When a neutral Ta-on-Al antisite in TaPd6Al (P4/mmm) (32-atom cell) is calculated with LAK, the density of states within about 0.4 eV of the Fermi level is 0.465 states/eV per atom. When the point defect As_Fe in cubic Co2FeSi (Fm-3m) (1 in every 8 substituted) is calculated with GGA-PBEsol, the substitution energy is 1.29 eV. We ran HSE06+D3(BJ) on S substituting for I (site 2 of 8) in 8H-CdI2 (P3m1) (1 in 24) and found that its theoretical widest gap near the Fermi level is 2.058 eV, its theoretical gap between filled and empty levels is 1.000 eV, its net spin moment of the cell is 1 μB and its largest spin moment on one atom is 0.631 μB. In experiments on undoped CdI2 (phase not stated), the band gap is 3.48 eV. When monoclinic Ca4PdIn(100) (C2/c) (film 8.5 angstroms in thickness) is calculated with r2SCAN+rVV10, the work function is 2.57 eV.